Q: What does r2SCAN+rVV10 give for La2FeAlO6 (R-3) (+3% biaxial strain in the (0001) plane)?
A: The maximum local spin moment is 4.092 μB.

Q: What does SevenNet-0+D3(BJ) (machine-learned potential) give for Al1 Ga1 In2 O6 (R3) (ε_biax = +3% in the (10-10) plane)?
A: The E(ε) − E(0) is 15.88 meV atom⁻¹ and the average in-plane stress (tensile positive) is 7.414 GPa.